Computed values

1. CCHC* → CHC* + C* on an Si-terminated (210) surface of HfSi, with the axis convention b < c < a: harmonic transition-state theory on optB88-vdW//rev-vdW-DF2 (remark: the same calculation in rev-vdW-DF2 missed its lab check on barriers; the surface itself rearranges) log10 of the reverse rate constant in s⁻¹ at 300 °C, per site at unit coverages 3.0